Calculations on GaInPAs (R3m) (-1.5% uniaxial strain along [11-20]) with HSE06@PBE yield a theoretical E_g (direct) of 0.752 eV.
Calculations on rutile TaO2 (P42/mnm) (-0.5% biaxial strain in the (001) plane) with PBE yield a density of states N(E) averaged over approximately E_F ± 0.2 eV of 0.417 states/eV per atom, an energy difference ΔE with respect to the unstrained lattice of 0.768 meV per atom and a mean in-plane stress (negative in compression) of -2.017 GPa.
Calculations on 2H-WSSe (P6₃mc) with PBE+D3(BJ) yield a cell volume per atom of 19 Å³ per atom.
With LDA, we obtain for Al₂Ga₃YN₆ (P3m1) an electron effective mass of 0.25 mₑ.